Simulation summary

Q: What does r²SCAN give for RbNdP$_4$O$_{12}$ (space group C2/c, No. 15) (remark: without LO-TO splitting)?
A: The highest optical phonon frequency at Γ is 1350 cm^-1.

Task: estimate the r2SCAN+SOC result for conduction electrons in Ag$_3$(SO$_4$)F (space group P$\bar{4}$3m, No. 215).
Answer: thermopower at 300 K for a doping level of 1e+18 cm⁻³ -386 uV/K, thermopower at 300 K for a doping level of 1e+19 cm⁻³ -197 uV/K and thermopower at 300 K for a doping level of 1e+20 cm⁻³ -60 uV/K